Crystal & Symmetry & System & Theory & Remark & Result \\
\hline
Nb3V3Ru2 & Amm2 & 1 + 1 superlattice & OFR2 & - & N(E) within ~0.4 eV of E$_{F}$ 0.732 states/eV per atom \\
Cr2Mn3Al & P4/mmm & - & SOGGA & - & N(E) within ~0.4 eV of E$_{F}$ 0.871 states/eV per atom \\
AuAg$_{2}$ & P$\bar{3}$m1 & - & r2SCAN & - & enthalpy of formation 0.0 eV atom⁻¹ \\
Ta4FeP & P4/mcc & - & PBEsol+SOC & - & N(E) within ~0.4 eV of E$_{F}$ 0.829 states/eV per atom \\
Rh$_{3}$RuZr$_{4}$ & Amm2 & - & MS0 & - & N(E) within ~0.4 eV of E$_{F}$ 0.451 states/eV per atom \\
Cu$_{2}$ScLuSi$_{2}$ & P$\bar{3}$m1 & 1/1 superlattice & r2SCAN & - & ρ$_{calc}$ 6.697 g cm⁻³; ⟨d$_{NN}$⟩ 2.531 Å; a 4.055 Å; cell parameter along the c axis 7.021 Å; mean interatomic distance between lutetium and its 12 nearest neighbouring atoms 2.985 Å; mean interatomic distance between scandium and its 12 nearest neighbouring atoms 2.869 Å \\
Ca2La2Zn2Al & R3m & 4 + 4 superlattice & PET-OMat-S (machine-learned potential) & - & shear modulus (VRH average) 13.54 GPa; Hill-averaged Young's modulus 35.40 GPa; ν (Hill average) 0.307; v$_{L}$ (polycrystal) 3.392 km/s; polycrystalline transverse sound velocity 1.789 km/s; elastic-constant Debye temperature T$_{D}$ 194.0 K \\
SnIn & P$\bar{6}$m2 & 3/3 superlattice & PET-OMAD-S (machine-learned potential) & - & cell volume per atom 26 A^3/atom \\
Nb2CoIrNi8 & Pmn21 & 2 + 2 superlattice & r2SCAN & - & mean interatomic distance between cobalt and its 16 nearest neighbouring atoms 2.755 Å \\
YbNi2As2 & I4/mmm & - & HSE06 & doubtful: it includes the strain energy of another functional's geometry & enthalpy of formation -0.7 eV atom⁻¹ \\
SnAg$_{3}$ & Imm2 & - & r2SCAN & - & N(E) within ~0.4 eV of E$_{F}$ 0.273 states/eV per atom \\
GaAlPt$_{2}$Co$_{2}$Mn$_{2}$ & Pmn2$_{1}$ & 2/2 superlattice & r2SCAN & - & N(E) within ~0.4 eV of E$_{F}$ 0.246 states/eV per atom; DOS spin polarization near E$_{F}$ 51.70 %; highest spin magnetic moment among all atomic sites 3.610 Bohr magnetons \\
AlInCu$_{2}$S$_{2}$Se$_{2}$ & P1 & - & optB88-vdW & - & directionally averaged hole effective mass (harmonic mean) 0.405 m_0 \\
Y$_{6}$AlMgC$_{2}$ & P4/mmm & 1/1 superlattice & r2SCAN+D3(BJ)-ATM & - & cell volume per atom 24 A^3/atom \\
Cu$_{2}$Pd$_{3}$Sb & Cmmm & - & PBEsol & - & incompressibility 169 GPa \\
Co$_{2}$DyBC & I4mm & - & HSE06 & - & N(E) within ~0.4 eV of E$_{F}$ 0.244 states/eV per atom; DOS spin polarization near E$_{F}$ 20.60 %; highest spin magnetic moment among all atomic sites 5.088 Bohr magnetons \\
Au$_{4}$K$_{2}$AsP & I$\bar{4}$ & 1/1 superlattice & PBEsol & - & enthalpy of formation -0.3 eV atom⁻¹ \\
AlNiCoSi$_{2}$ & P2/c & 2/2 superlattice & PBEsol & - & enthalpy of formation -0.6 eV atom⁻¹ \\
half-Heusler PtYbSb & - & - & r2SCAN & doubtful & polycrystalline transverse sound velocity 1.820 km/s; elastic-constant Debye temperature T$_{D}$ 211.5 K \\
orthorhombic SiS$_{2}$ & - & - & rev-vdW-DF2 & doubtful: it relaxed to a cell whose proportions differ from the given one's by over 8% & shear modulus (VRH average) 7.71 GPa; Hill-averaged Young's modulus 20.12 GPa; ν (Hill average) 0.305 \\
BaSrMg$_{2}$P$_{2}$H$_{2}$ & #156 & 1/1 SL & PBEsol & - & cell volume per atom 19 A^3/atom \\
MoWFe6 & C2/m & 2 + 2 superlattice & PBEsol+DMFT & - & largest paramagnetic-state d-shell local moment at long times 2.093 Bohr magnetons; largest instantaneous d-shell magnetic moment 2.514 Bohr magnetons \\
ScSe$_{2}$ & P4/nmm & - & PBEsol & - & enthalpy of formation -1.4 eV atom⁻¹ \\
In$_{4}$PN$_{2}$Sb & I$\bar{4}$ & - & MACE-MPA-0 (machine-learned potential) & - & enthalpy of formation 0.1 eV atom⁻¹ \\